a free-standing (100) film of 6 cation layers cut from antipolar orthorhombic (Pbca) Hf0.5Zr0.5O2, indexed on a 10.0 × 5.2 × 5.1 Å cell, Hf and Zr in alternate planes, bare / r2SCAN on r2SCAN+rVV10 geometries (remark: not checked against measurements; it may have no barrier to the lower form; only metastable) / surface energy per unit area (mean of both faces): 2.0 J/m2 / ΔE vs. bulk monoclinic (P21/c): 588.6 meV per cation / absolute difference in E_vac between the top and bottom surfaces: 0.00 eV
substrate-free HfO₂ film 5 cation layers thick, cut parallel to the (101) plane of the tetragonal P42/nmc crystal, indexed using lattice constants 3.6 × 3.6 × 5.2 Å, double-sided O adsorption as peroxo species, +4 O per face per lateral cell of 45 Å² / LDA on r2SCAN+rVV10 geometries (remark: not checked against measurements; it may have no barrier to the lower form; only metastable) / surface energy per unit area (mean of both faces, relative to the crystal and free O2 at 0 K): 1.7 J/m2 / absolute difference in E_vac between the top and bottom surfaces: 0.01 eV